DFT results

[r2SCAN+D3(BJ)] RbPtO6I in P312, (11-20) slab, thickness t = 7.8 Å: E_vac − E_CBM = 5.21 eV
[BEEF-vdW] SrZnO2 in Pnma, (100) surface, 11.6 Å film (remark: doubtful: the cells may differ in a second way, such as a distortion that only some of them made, so their differences needn't come from the stated change): E_vac − E_CBM = 4.17 eV
[DFT-r2SCAN] Ge3Si in P21/m, (100) slab, 13.7-Å-thick slab passivated with hydrogen: E_vac − E_CBM = 3.56 eV
[HISS+SOC] HfSSe in Cm, sheet, 2 layers (remark: doubtful): E_vac − E_CBM = 4.91 eV
[HSE12s] Ba2MgAs2 in Cmc21, (100) surface, 9.1 Å film: E_vac − E_CBM = 2.52 eV
[DFT-HSE06] TlIO4 in I41/a, (100) surface, 8.8 Å film: E_vac − E_CBM = 4.33 eV
[DFT-HSE06] In2MnZr2Se6 in C2/m, (110) slab, thickness t = 10.9 Å: E_vac − E_CBM = 4.14 eV
[DFT-r2SCAN] Ca2MgO3 in Immm, (001) slab, thickness t = 9.8 Å: E_vac − E_CBM = 0.99 eV